[SevenNet-l3i5 (machine-learned potential)] MgZnC (space group R3̄m, no. 166), superlattice, 4/4 stacking: compression modulus = 118 GPa
[TASK] Ba₂AlGaSn₂H₂ (space group P3m1, no. 156), superlattice, 2/2 stacking: m_e* = 0.08 m0
[SevenNet-l3i5 (machine-learned potential)] AuInGeSe₄ (space group I4̄, no. 82): volume per atom = 27.3 Å^3/atom
[DFT (LDA)] BaSrMg₂Si₂ (space group P4mm, no. 99) (remark: doubtful: it includes the strain energy of another functional's geometry): heat of formation = -0.43 eV atom⁻¹